Computed values

Formula & Symmetry & System & Functional & Result \\
\hline
LiBGeO$_{4}$ & No. 82 & pressurized to 6 GPa & HSE06@PBE & theoretical lowest direct bandgap 7.104 eV \\
antiperovskite MgCNi$_{3}$ & - & -3% biaxial strain parallel to (001) & r2SCAN meta-GGA & ρλ product along [001] 10.05 10⁻¹⁶ Ω m² \\